First-principles data

- HgCd2Se3 [Cc, No. 9], Se_i: r2SCAN+rVV10 with HSE06 band edges no. of unpaired electrons for defect charge +2 0.00, no. of unpaired electrons for defect charge +1 1, no. of unpaired electrons for defect charge 0 0.00
- Sr2HfS4 [Pbam], (010) surface, ending in Sr over S, from the bulk band edges: r2SCAN+rVV10 electron affinity 3.31 eV